First-principles data

With AM05, we obtain for orthorhombic TaWMo4 [Cmmm] a formation energy from the elements of -0.09 eV/atom.

Calculations on trigonal CrHfAs2 [P-3m1] (-1% biaxial strain in the (0001) plane) with r2SCAN yield a lattice parameter a of 3.671 angstrom, a unit-cell parameter c of 6.259 angstrom, a mass density of 8.646 g/cm³, a ⟨dNN⟩ of 2.598 angstrom, a minimum first-shell coordination distance d_min of Cr of 2.559 angstrom and a longest Cr bond length in the first coordination shell of 2.559 angstrom.

With PBEsol, we obtain for orthorhombic BaSe3 (barium triselenide) [Cmcm] a bulk modulus K of 21 GPa.

With rev-vdW-DF2, we obtain for trigonal Sn2PtTe6 [P-3m1] (remark: doubtful) a N(E) within ~0.2 eV of EF of 0.572 states/eV per atom.